Crystal  Space group  Method  Result
HfNiRhAu  Pmmm  r2SCAN  average Bader volume per Hf atom 12.1 Å³; average Bader volume per Ni atom 12.5 Å³; average Bader volume per Rh atom 16.8 Å³; average Bader volume per Au atom 18.9 Å³
Ag₂Pd  I4/mmm, #139  r2SCAN  unscreened Drude plasma energy 7.25 eV; minimum principal-axis bare plasma energy ħω_p,min 7.19 eV; plasmonic quality factor −ε1/ε2 at 633 nm 0.49; opaque-surface solar absorptance α_sol 32 %; luminous transmittance of a 10 nm thick film 33 %; width of the hyperbolic region 0.00 eV
Al₂Rh₄MnCr  P4/mmm, #123  r2SCAN  volume dependence of the magnetic moment, ∂ln m/∂ln V 0.54; incompressibility K 202 GPa
Li2SrCaCl6  R3  r2SCAN+rVV10  CBM effective mass 0.48 mₑ
Sr2CaTi3O9  Fmm2  r2SCAN  formation energy -3.4 eV/atom
PaCd₂AgO₆  C2/m, #12  HSE06  calculated E_gap 2.6 eV
CrGdSeO₆  P3̄1c, #163  r2SCAN+U  magnitude of the Cr quadrupole coupling constant 5.95 MHz; highest ν_NQR(Cr) 2.98 MHz; principal EFG component Vzz at the Se site 1.34 ×10²¹ V/m²; ηQ(Se) 0.12; principal EFG component Vzz at the O site 13.6 ×10²¹ V/m²; ηQ(O) 0.48
Au3P  Pmmn  HSE06  calculated Eg (with SOC) 0.00 eV
FeDyTeO₆  P3̄1c, #163  r2SCAN+U  magnitude of the Fe spin magnetic moment with spin-orbit coupling, excluding 4f moments 4.06 μ_B
BiAcLiH  P3m1, #156  r2SCAN  in-plane (ab) electron effective mass 0.27 mₑ; electron effective mass along c 0.56 mₑ
Al₈ScLa₃  P3m1, #156  r2SCAN  CIELAB lightness 83; colour parameter a* 0.00; CIELAB yellow-blue coordinate b* -1; metric chroma C*ab 1
Pd₇Sr₃Si₂  R3̄m, #166  r2SCAN  resistivity × MFP, worst axis 27.1 ×10⁻¹⁶ Ω m²
Al₂IrBa  Cmcm, #63  r2SCAN  reflectance at 450 nm 41 %; reflectance at 550 nm 45 %; reflectance at 633 nm 50 %; reflectance at 650 nm 53 %
Co₇Pr₂B₃  P6/mmm, #191  r2SCAN  ⟨q_Bader⟩(Pr) 1.40 e; ⟨q_Bader⟩(Co) -0.18 e; ⟨q_Bader⟩(B) -0.52 e
Cs₃As₂Cl₉  P3̄m1, #164  r2SCAN+rVV10  rate of change of the band gap with pressure -125 meV/GPa; calculated band gap volume deformation potential 2.17 eV; calculated hydrostatic deformation potential of the lowest direct gap (dE/d ln V) 2.17 eV; incompressibility K 17.3 GPa
Pd₁₂YLa₃  P4/mmm, #123  r2SCAN  calculated E_gap 0.0 eV